Computed values

At the r2SCANh level, CdAlPS (I212121) shows a computed direct band gap of 2.78 eV, a D_calc of 3.74 g cm⁻³ and an E_compound − E_competing phases of 22 meV atom⁻¹.